Computed values

amorphous HfO2 with 6.7 OH/nm², reaction O-H* + Hf(NMe2)4 → O-Hf(NMe2)3* + HNMe2 (Hf(NMe2)4 = tetrakis(dimethylamido)hafnium) at a full inhibitor layer of 1-hexyne (bound by BuCCH + OH* → C6H9* + H2O; 5.0 per nm²), less one molecule per cell,, 1.19 nm² cell, gas at 10 Pa
functional: transition-state theory on r2SCAN+rVV10
remark: not checked against measurements; a surface atom is drawn up, over an unknown barrier; an unconfirmed saddle; one patch of a glass that a learned potential made; with estimated vibrations
Arrhenius activation energy of the reaction from the adsorbed state at 250 °C: 1.59 eV
log10 of the first-order pre-exponential factor for reaction of the adsorbed species in s⁻¹ at 250 °C: 9.9
log k (base 10, k in s⁻¹) for the surface reaction from the adsorbed state at 250 °C: -5.4
log10 kr (reverse reaction, kr in s⁻¹) at 250 °C: 7.6
base-10 logarithm of the reactive sticking coefficient, 250 °C: -17.7

clean TiN(100), tricarbonyl(trimethylenemethane)ruthenium adsorbed on a full inhibitor layer of 1,3-diisopropylimidazol-2-ylidene (bound by IiPr → C9H15N2* + ½ H2; 1.7 per nm²), less one molecule per cell,, 1.78 nm² cell
functional: transition-state theory on rev-vdW-DF2//r2SCAN+rVV10
remark: not checked against measurements; with estimated vibrations
Arrhenius activation energy of molecular desorption at 250 °C: 0.99 eV
log10 of the molecular desorption rate constant in s⁻¹ at 150 °C: 7.9
log10 of the molecular desorption rate constant in s⁻¹ at 250 °C: 10.2
log10 of the molecular desorption rate constant in s⁻¹ at 350 °C: 11.7